Q: What does r²SCAN give for Cd2HgC3N6 [C2/m]?
A: The volume is 13.6 Å³/atom.

Task: estimate the r2SCAN+SOC result for the gallium aluminum phosphide GaAlP2 [P3m1].
Answer: volume 20.4 Å³/atom